[GFN1-xTB (tight binding)] Al3PAs2 in P63mc, -3% [1-100] uniaxial strain: volume = 21.2 Å³ per atom
[PBEsol] Rb2KAt3 in P-3m1: electron effective mass = 0.26 electron masses
[PBEsol] Ba4Pt in P2/m: density of states within about 0.2 eV of the Fermi level = 0.789 states/eV per atom, shear modulus (Hill average) = 6.01 GPa, Young's modulus (Hill average) = 15.41 GPa, Poisson's ratio (Hill average) = 0.282, longitudinal speed of sound in a polycrystal = 2.012 km/s, transverse speed of sound in a polycrystal = 1.108 km/s
[TM] Rb2ZnGeS4 in I-42m: electron effective mass = 0.63 electron masses